Computed values

Formula; Symmetry; Theory; Remark; S-wave velocity of the polycrystalline material [km/s]; Debye characteristic temperature from elastic data [K]
SrCaSnO4; Pmc21; HSE; -; 3.418; 472.0
Ba3SrCl4Br4; I4mm; GGA-PBEsol; -; 1.710; 178.2
LaAlOTe₂; Pca2₁, No. 29; r²SCAN; -; 2.233; 250.6
TiTaAl₂; Cmmm, No. 65; GGA-PBEsol; -; 3.118; 410.6
Y₄GePTe₂; P2/m, No. 10; HSE; -; 2.899; 320.4
PbMn2O6; P-31m; GGA-PBEsol; not the ground state; 3.176; 473.8
CuHgInTe₂S; P1, No. 1; GGA-PBEsol; -; 1.698; 187.1
PdPt₃As₈; R3̄, No. 148; GGA-PBEsol; -; 2.897; 366.9